Computed values

rev-vdW-DF2 predicts that CH3OH adsorbed on N-terminated ε-TaN(10-11) has a d_min(O–Ta), adsorbate O to surface Ta of 2.20 Å, a longest intra-adsorbate C-H bond length of 1.10 Å, an intramolecular C–O bond length of the adsorbed species of 1.45 Å and an intramolecular O–H bond length of the adsorbed species of 0.99 Å.